Calculated properties

1. a single Mo adatom at an A step (with a square microfacet) of fcc Co(111): transition-state theory on RPBE (remark: the same calculation in r2SCAN+rVV10 missed its lab check on barriers; the adatom is metastable, as it's lower once it enters or rearranges the surface; functionals disagree on its spin) periphery-diffusion hopping rate per path along the foot of the step at 25 °C 2e+08 s⁻¹, periphery-diffusion hopping rate per path along the foot of the step at 100 °C 1.3e+09 s⁻¹, periphery-diffusion hopping rate per path along the foot of the step at 250 °C 1.2e+10 s⁻¹, periphery-diffusion hopping rate per path along the foot of the step at 400 °C 3.8e+10 s⁻¹
2. isolated Fe adatom at the B-type step (triangular microfacet) on Cu(111): transition-state theory on r2SCAN+rVV10 (remark: this method missed its lab check on barriers) periphery-diffusion hopping rate per path along the foot of the step at 25 °C 150000 s⁻¹, periphery-diffusion hopping rate per path along the foot of the step at 100 °C 4.4e+06 s⁻¹, periphery-diffusion hopping rate per path along the foot of the step at 250 °C 2.1e+08 s⁻¹, periphery-diffusion hopping rate per path along the foot of the step at 400 °C 1.8e+09 s⁻¹
3. a single Sn adatom at an A step (with a square microfacet) of Rh(111): transition-state theory on r2SCAN+rVV10 with PBEsol's prefactor (remark: this method missed its lab check on barriers; the slab's magnetism may be an artefact) periphery-diffusion hopping rate per path along the foot of the step at 25 °C 57000 s⁻¹, periphery-diffusion hopping rate per path along the foot of the step at 100 °C 2e+06 s⁻¹, periphery-diffusion hopping rate per path along the foot of the step at 250 °C 1.2e+08 s⁻¹, periphery-diffusion hopping rate per path along the foot of the step at 400 °C 1.1e+09 s⁻¹
4. isolated Ti adatom at the A-type step (square microfacet) of Re(0001): transition-state theory on PBEsol with r2SCAN+rVV10's prefactor (remark: the same calculation in r2SCAN+rVV10 missed its lab check on barriers) periphery-diffusion hopping rate per path along the foot of the step at 25 °C 3.3e+06 s⁻¹, periphery-diffusion hopping rate per path along the foot of the step at 100 °C 5.8e+07 s⁻¹, periphery-diffusion hopping rate per path along the foot of the step at 250 °C 1.5e+09 s⁻¹, periphery-diffusion hopping rate per path along the foot of the step at 400 °C 9.4e+09 s⁻¹
5. isolated Pd adatom at the B-type step (triangular microfacet) on Hf(0001): transition-state theory on PBEsol (remark: the same calculation in r2SCAN+rVV10 missed its lab check on barriers; only a scale, as the barrier is under 3 kT) periphery-diffusion hopping rate per path along the foot of the step at 250 °C 7.7e+10 s⁻¹, periphery-diffusion hopping rate per path along the foot of the step at 400 °C 1.4e+11 s⁻¹
6. single Hf adatom at a close-packed step on vicinal V(110): transition-state theory on r2SCAN+rVV10 with PBEsol's prefactor (remark: this method missed its lab check on barriers; the program warned about an electronic state) periphery-diffusion hopping rate per path along the foot of the step at 25 °C 190000 s⁻¹, periphery-diffusion hopping rate per path along the foot of the step at 100 °C 4.7e+06 s⁻¹, periphery-diffusion hopping rate per path along the foot of the step at 250 °C 1.8e+08 s⁻¹, periphery-diffusion hopping rate per path along the foot of the step at 400 °C 1.4e+09 s⁻¹
7. isolated Sn adatom at the A-type step (square microfacet) of Ag(111): transition-state theory on r2SCAN+rVV10 (remark: this method missed its lab check on barriers) periphery-diffusion hopping rate per path along the foot of the step at 25 °C 1.6e+07 s⁻¹, periphery-diffusion hopping rate per path along the foot of the step at 100 °C 1.7e+08 s⁻¹, periphery-diffusion hopping rate per path along the foot of the step at 250 °C 2.5e+09 s⁻¹, periphery-diffusion hopping rate per path along the foot of the step at 400 °C 1.1e+10 s⁻¹
8. single Ru adatom at a close-packed step on vicinal Au(100): transition-state theory on PBEsol with r2SCAN+rVV10's prefactor (remark: the same calculation in r2SCAN+rVV10 missed its lab check on barriers; the adatom is metastable, as it's lower once it enters or rearranges the surface) periphery-diffusion hopping rate per path along the foot of the step at 25 °C 6.8 s⁻¹, periphery-diffusion hopping rate per path along the foot of the step at 100 °C 1600 s⁻¹, periphery-diffusion hopping rate per path along the foot of the step at 250 °C 820000 s⁻¹, periphery-diffusion hopping rate per path along the foot of the step at 400 °C 2.6e+07 s⁻¹
9. a single In adatom at a close-packed step of Ir(100): transition-state theory on PBEsol with r2SCAN+rVV10's prefactor (remark: the same calculation in r2SCAN+rVV10 missed its lab check on barriers) periphery-diffusion hopping rate per path along the foot of the step at 25 °C 83000 s⁻¹, periphery-diffusion hopping rate per path along the foot of the step at 100 °C 2.7e+06 s⁻¹, periphery-diffusion hopping rate per path along the foot of the step at 250 °C 1.4e+08 s⁻¹, periphery-diffusion hopping rate per path along the foot of the step at 400 °C 1.3e+09 s⁻¹
10. single Sn adatom at a close-packed step on vicinal W(110): transition-state theory on r2SCAN+rVV10 (remark: this method missed its lab check on barriers; the slab's magnetism may be an artefact) periphery-diffusion hopping rate per path along the foot of the step at 25 °C 160000 s⁻¹, periphery-diffusion hopping rate per path along the foot of the step at 100 °C 4.3e+06 s⁻¹, periphery-diffusion hopping rate per path along the foot of the step at 250 °C 1.8e+08 s⁻¹, periphery-diffusion hopping rate per path along the foot of the step at 400 °C 1.4e+09 s⁻¹
11. isolated Co adatom at the B-type step (triangular microfacet) on Zr(0001): transition-state theory on PBEsol (remark: the same calculation in r2SCAN+rVV10 missed its lab check on barriers; functionals disagree on its spin; only a scale, as the barrier is under 3 kT) periphery-diffusion hopping rate per path along the foot of the step at 25 °C 8.2e+11 s⁻¹, periphery-diffusion hopping rate per path along the foot of the step at 100 °C 1e+12 s⁻¹, periphery-diffusion hopping rate per path along the foot of the step at 250 °C 1.3e+12 s⁻¹, periphery-diffusion hopping rate per path along the foot of the step at 400 °C 1.5e+12 s⁻¹
12. a single Bi adatom at a close-packed step of Al(100): transition-state theory on RPBE with r2SCAN+rVV10's prefactor (remark: the same calculation in r2SCAN+rVV10 missed its lab check on barriers) periphery-diffusion hopping rate per path along the foot of the step at 25 °C 4.5e+06 s⁻¹, periphery-diffusion hopping rate per path along the foot of the step at 100 °C 5.9e+07 s⁻¹, periphery-diffusion hopping rate per path along the foot of the step at 250 °C 1.1e+09 s⁻¹, periphery-diffusion hopping rate per path along the foot of the step at 400 °C 5.7e+09 s⁻¹
13. single Ti adatom at a close-packed step on vicinal Pt(100): transition-state theory on RPBE with r2SCAN+rVV10's prefactor (remark: the same calculation in r2SCAN+rVV10 missed its lab check on barriers; the adatom is metastable, as it's lower once it enters or rearranges the surface) periphery-diffusion hopping rate per path along the foot of the step at 25 °C 0.011 s⁻¹, periphery-diffusion hopping rate per path along the foot of the step at 100 °C 9.8 s⁻¹, periphery-diffusion hopping rate per path along the foot of the step at 250 °C 24000 s⁻¹, periphery-diffusion hopping rate per path along the foot of the step at 400 °C 1.8e+06 s⁻¹
14. a single W adatom at a close-packed step of Ta(110): transition-state theory on PBEsol (remark: the same calculation in r2SCAN+rVV10 missed its lab check on barriers) periphery-diffusion hopping rate per path along the foot of the step at 25 °C 5.2 s⁻¹, periphery-diffusion hopping rate per path along the foot of the step at 100 °C 1100 s⁻¹, periphery-diffusion hopping rate per path along the foot of the step at 250 °C 480000 s⁻¹, periphery-diffusion hopping rate per path along the foot of the step at 400 °C 1.4e+07 s⁻¹
15. isolated Cu adatom at the A-type step (square microfacet) of Os(0001): transition-state theory on RPBE with r2SCAN+rVV10's prefactor (remark: the same calculation in r2SCAN+rVV10 missed its lab check on barriers) periphery-diffusion hopping rate per path along the foot of the step at 25 °C 2400 s⁻¹, periphery-diffusion hopping rate per path along the foot of the step at 100 °C 190000 s⁻¹, periphery-diffusion hopping rate per path along the foot of the step at 250 °C 2.8e+07 s⁻¹, periphery-diffusion hopping rate per path along the foot of the step at 400 °C 4.4e+08 s⁻¹
16. isolated W adatom at the A-type step (square microfacet) of Zn(0001): transition-state theory on RPBE (remark: the same calculation in r2SCAN+rVV10 missed its lab check on barriers; the adatom is metastable, as it's lower once it enters or rearranges the surface; the adatom is partly embedded, or the surface buckles under it; probably depends on the cell's size; the prefactor is assumed, and may be tenfold off) periphery-diffusion hopping rate per path along the foot of the step at 25 °C 1.5e-07 s⁻¹, periphery-diffusion hopping rate per path along the foot of the step at 100 °C 0.0016 s⁻¹, periphery-diffusion hopping rate per path along the foot of the step at 250 °C 71 s⁻¹, periphery-diffusion hopping rate per path along the foot of the step at 400 °C 28000 s⁻¹